Computed values

DD-PBE0 on HSE06 geometries run on β-gallia, S-for-O substitution complexed with a missing O atom, charge +1, spin 1/2, on the O site with 3 Ga at a mean 1.91 Å and the O site with 3 Ga at a mean 1.91 Å, about C1 symmetry, nucleus: Ga with 5 O at 1.93 to 2.09 Å and 1 S at 2.37 Å, 4.5 Å from the atom with the most spin (remark: this charge is never the stable one) finished: C_Q(⁶⁹Ga) = 6.77 MHz, Voronoi spin population of the atom = 0.017 electrons
DD-PBE0 on HSE06 geometries run on gallium(III) nitride, Cd-for-Ga substitution complexed with a missing N atom, charge +1, spin 1/2, about Cs symmetry, nucleus: Ga with 4 N at 1.89 to 1.96 Å, 3.18 Å from the atom with the most spin (remark: this charge is never the stable one; the sign means little, as η is near 1) finished: C_Q(⁶⁹Ga) = -13.7 MHz